Computed values

ordered Cd₀.₇₅Hg₀.₂₅S (P3m1, trigonal) by PBEsol => hole mass (harmonic mean over directions) 0.204 m_e
Cs₂LiIrC₆N₆ (Fm3̄m, cubic), +3.6% biaxial strain in the (001) plane, other dimensions held by PBEsol (remark: doubtful) => hole mass (harmonic mean over directions) 2.385 m_e